{"compound": "V_N + F near the Al2O3/GaN(0001) interface", "system": "0.9 Å from the Al2O3/N-face GaN(000-1) interface (interface 2), on the GaN side", "method": "HISS", "remark": "one site in one model; the same calculation in HSE06 missed its lab check", "thermodynamic charge-state transition energy (+2/0) from the valence band top of GaN [eV]": 3.21}
{"compound": "near-interface V_Ga at SiO2/GaN(1-100)", "system": "depth 3.4 Å in GaN from interface 2, 4 N nearest neighbours", "method": "TASK", "remark": "one site in one model; a metastable level in HSE06; a broken-symmetry spin state; the same calculation in HSE06 missed its lab check", "thermodynamic charge-state transition energy (+1/0) from the valence band top of GaN [eV]": 0.10}